Calculated properties

[r2SCAN+D3(BJ)] TeCl3 [Cm, monoclinic], at 2 GPa (remark: without LO-TO splitting): highest phonon wavenumber at q = 0 (without LO–TO splitting) = 325 cm^-1
[DFT-r2SCAN] Na2CdSnSe4 [I-4, tetragonal], in the unit cell of Na2CdSnS4 (remark: without LO-TO splitting): highest phonon wavenumber at q = 0 (without LO–TO splitting) = 271 cm^-1
[DFT-PBEsol] SrRhF6 [R-3, rhombohedral] (remark: without LO-TO splitting): highest phonon wavenumber at q = 0 (without LO–TO splitting) = 603 cm^-1
[DFT-r2SCAN] SbP3 [R3, rhombohedral] (remark: without LO-TO splitting): highest phonon wavenumber at q = 0 (without LO–TO splitting) = 405 cm^-1
[DFT-PBEsol] LuSbS4 [C2/c] (remark: doubtful: it relaxed to a cell whose proportions differ from the given one's by over 8%; without LO-TO splitting): highest phonon wavenumber at q = 0 (without LO–TO splitting) = 339 cm^-1
[DFT-PBEsol] Sn3SiGe4 [Cm, monoclinic], at 0.5 GPa (remark: without LO-TO splitting): highest phonon wavenumber at q = 0 (without LO–TO splitting) = 335 cm^-1
[PET-OMAD-S (machine-learned potential)] CuBr3 [R-3m, rhombohedral], in the unit cell of AgBr3 (remark: without LO-TO splitting): highest phonon wavenumber at q = 0 (without LO–TO splitting) = 151 cm^-1
[DFT-r2SCAN] CuAgGa2Se2Te2 [P1, triclinic], in the unit cell of CuAgAl2Se2Te2 (remark: without LO-TO splitting): highest phonon wavenumber at q = 0 (without LO–TO splitting) = 235 cm^-1